DFT results

formula & space group & lab value & theory & elastic bulk modulus [GPa] & shear modulus [GPa] & Young's modulus of elasticity [GPa] \\
\hline
ZnCu$_{2}$Mg$_{2}$Si & #63 & - & r²SCAN & 100 & 64 & 157 \\
simple cubic P & - & bulk modulus = 95 GPa (simple cubic, powder, high-pressure phase, extrapolated to zero pressure, diamond anvil XRD); P (white, I-43m): shear modulus = 1.77 GPa, Young's modulus = 4.61 GPa & r²SCAN+rVV10 & 122 & 95 & 227 \\
Ba$_{5}$Te$_{4}$Se & #87 & - & r²SCAN+rVV10 & 34 & 19 & 49 \\
Al$_{2}$Be$_{18}$SiC$_{11}$ & #156 & - & r²SCAN & 196 & 194 & 438 \\
WTaCr$_{2}$O$_{8}$ & #3 & - & r²SCAN & 214 & 97 & 254 \\